DFT results

CaAg3Si (I4mm) | GGA-PBEsol | electronic density of states near the Fermi level (within about 0.2 eV) 0.449 states/eV per atom | unscreened plasma energy averaged over polarisation directions 5.426 eV | in-plane Drude plasma frequency 5.174 eV | ωp ∥ c 5.897 eV | mean ρ0 × λ over crystal directions 12.29 10⁻¹⁶ Ω m² | ρ0λ within the basal plane 12.76 10⁻¹⁶ Ω m²
Ba₂Br₂HgO₂ (C2/m), +2.4% uniaxial strain along [001] | r²SCAN+D4 | low-frequency dielectric constant 9.7
gamma-Ge3N4 (Fd-3m), -2% uniaxial strain along [001] | GW (G0W0@HSE06) | theoretical energy gap 3.43 eV
AgPt₄Ti₅ (Pmmm) | r²SCAN | formation energy -0.75 eV/atom
AlGaPd₂Zn₄ (P6̄m2) | AM05 | electronic density of states near the Fermi level (within about 0.2 eV) 0.233 states/eV per atom
HgPbS₃Te₂Zn₃ (Cm), on the lattice of CdHgZn3S3Te2 | HSE (remark: without LO-TO splitting) | highest phonon wavenumber at q = 0 (without LO–TO splitting) 337 cm⁻¹
AlFeNiTa (F4̄3m) | mBEEF | electronic density of states near the Fermi level (within about 0.2 eV) 0.232 states/eV per atom | average Fermi velocity 2.979 10⁵ m/s | spin polarisation in the vicinity of the Fermi level 68.60 % | maximum local spin moment 1.389 μB
NV₃ (P6₃22) | HSEsol (remark: without LO-TO splitting) | highest phonon wavenumber at q = 0 (without LO–TO splitting) 722 cm⁻¹
In2AlN3 (P-3m1), at 6 GPa | r²SCAN | ΔV/V0 -2.660 %
TiV6Ga (Amm2), on the lattice of TiNb6Ga | HSE03+SOC | electronic density of states near the Fermi level (within about 0.2 eV) 1.090 states/eV per atom
Cd2BiSbO6 (R-3), on the lattice of Zn2BiSbO6 | HISS | theoretical energy gap 3.85 eV
CIn₂O (I4̄2d) | GGA-PBEsol | V/N 16.2 Å^3/atom
Ge3SeTe2 (P3m1), -1.2% biaxial strain in the (0001) plane | HSE (remark: without LO-TO splitting) | highest phonon wavenumber at q = 0 (without LO–TO splitting) 202 cm⁻¹
O₃SrZr (P6₃/mmc) | HSE | highest Γ-point phonon frequency of the simulation cell 887.6 cm⁻¹
AsIn₄P₂Sb (I4̄) | LDA | formation energy -0.16 eV/atom
HfMo₃S₆Te₂ (P3m1) | LDA | electronic density of states near the Fermi level (within about 0.4 eV) 0.185 states/eV per atom